Task: estimate the SG4 result for Sr$_{2}$BiTaO$_{6}$ (#148).
Answer: hole mass (harmonic mean over directions) 0.472 m_e

Q: What does MS0 give for HfTi$_{2}$C$_{3}$ (#156) (remark: doubtful)?
A: The hole mass (harmonic mean over directions) is 0.873 m_e.

Task: estimate the r2SCAN meta-GGA result for MgAg$_{2}$SnS$_{4}$ (#82).
Answer: hole mass (harmonic mean over directions) 0.581 m_e

Q: What does DFT (PBEsol) give for ordered CdTe$_{0.5}$Se$_{0.5}$ (#115)?
A: The hole mass (harmonic mean over directions) is 0.112 m_e, the shear modulus (Hill average) is 14.42 GPa, the Young's modulus (Hill average) is 39.20 GPa, the highest zone-centre vibration of the computed cell is 172.5 cm⁻¹, the energy of mixing from CdTe and CdSe in the F-43m structure is 14.26 meV/atom and the Poisson's ratio (Hill average) is 0.359.

Q: What does DFT (PBEsol) give for LiPbBr$_{3}$ (#11)?
A: The hole mass (harmonic mean over directions) is 2.055 m_e, the shear modulus (Hill average) is 4.08 GPa, the Young's modulus (Hill average) is 10.71 GPa, the highest zone-centre vibration of the computed cell is 338.1 cm⁻¹, the Poisson's ratio (Hill average) is 0.313 and the longitudinal speed of sound in a polycrystal is 1.777 km/s.

Task: estimate the AM05 result for ZnMg3SeTe3 (Pmm2).
Answer: hole mass (harmonic mean over directions) 0.698 m_e

Task: estimate the r2SCAN+D3(BJ)-ATM result for SiBiTe$_{3}$ (#148).
Answer: hole mass (harmonic mean over directions) 0.717 m_e

Task: estimate the vdW-DF result for RbSnAs (P3m1).
Answer: hole mass (harmonic mean over directions) 0.343 m_e